Computed values

* orthorhombic As3Ge3Rb (space group Pnma), (001) surface plane: r²SCAN ionization potential 3.00 eV
* tetragonal LaOPZn (space group P4/nmm), (102) surface plane: r²SCAN ionization potential 3.87 eV
* chalcopyrite-type LiN2P, (110) surface plane: r²SCAN ionization potential 6.32 eV
* hexagonal NaPbPr (space group P63/mmc), (0001) surface plane: r²SCAN (remark: 4f levels left out) ionization potential 3.08 eV
* monoclinic BiCaO5Ta (space group P21/c), (21-1) surface plane: r²SCAN ionization potential 6.34 eV
* rhombohedral GaC3NH12 (space group R3m), (11-20) surface plane: r2SCAN+rVV10 ionization potential 6.66 eV
* monoclinic CeO5Te (space group C2/c), (11-2) surface plane: r²SCAN ionization potential 7.09 eV
* monoclinic Al2GaTe3 (space group C2/m), (20-1) surface plane: r2SCAN+D4 ionization potential 5.18 eV
* trigonal As2CaMg2 (space group P-3m1), (10-11) surface plane: r2SCAN+rVV10 ionization potential 4.00 eV
* rhombohedral yttrium indium oxide (space group R-3), (01-12) surface plane: r²SCAN ionization potential 5.28 eV
* hexagonal Br2HNd (space group P63/mmc), (0001) surface plane: r2SCAN+rVV10 (remark: 4f levels left out) ionization potential 7.18 eV
* tetragonal BeHgSe2 (space group I-42d), (102) surface plane: r2SCAN+rVV10 ionization potential 5.94 eV
* K2TeO3 (space group P-3), (0001) surface: r²SCAN ionization potential 4.23 eV
* CuSi2P3 (space group Cc), (010) surface: r²SCAN ionization potential 4.97 eV
* KBaGdWO6 (space group F-43m), (100) surface: r²SCAN ionization potential 4.34 eV
* orthorhombic S3Sr2Zn (space group Pnma), (210) surface plane: r2SCAN+rVV10 ionization potential 4.70 eV
* rhombohedral MoO12Y6 (space group R-3), (0001) surface plane: r²SCAN ionization potential 6.11 eV
* monoclinic CuHgInTe3 (space group Cm), (010) surface plane: r²SCAN ionization potential 4.87 eV
* monoclinic rubidium zinc phosphate (space group P21), (100) surface plane: r²SCAN ionization potential 5.48 eV
* orthorhombic AsMg2N3 (space group Cmc21), (100) surface plane: r2SCAN+rVV10 ionization potential 4.52 eV
* orthorhombic Al2InN3 (space group Cmc21), (010) surface plane: r²SCAN ionization potential 5.54 eV
* tetragonal Se2SrZn (space group P-4m2), (111) surface plane: r2SCAN+rVV10 ionization potential 4.20 eV
* orthorhombic Hf2O7Sr3 (space group Ccce), (010) surface plane: r2SCAN+rVV10 ionization potential 4.40 eV
* chalcopyrite lithium indium telluride, (110) surface plane: r²SCAN ionization potential 5.84 eV
* triclinic BiInO8Ta2 (space group P-1), (001) surface plane: r²SCAN ionization potential 6.24 eV
* orthorhombic dicesium trisulfide (space group Cmc21), (110) surface plane: r2SCAN+rVV10 ionization potential 3.56 eV
* trigonal HgMg2O3 (space group P-3m1), (10-12) surface plane: r²SCAN ionization potential 5.15 eV
* orthorhombic CdCsSe3Sm (space group Cmcm), (010) surface plane: r2SCAN+rVV10 (remark: 4f levels left out) ionization potential 3.28 eV
* orthorhombic Al2C3Th2 (space group Pnnm), (031) surface plane: PBEsol ionization potential 3.08 eV
* monoclinic Dy2MgO6Ti (space group P21/c), (111) surface plane: PBEsol (remark: 4f levels left out) ionization potential 6.41 eV
* monoclinic BaCrF7Mg (space group P21/c), (10-2) surface plane: r2SCAN+U ionization potential 6.78 eV
* YSb3S6 (space group P21/m), (001) surface: r2SCAN+rVV10 ionization potential 6.00 eV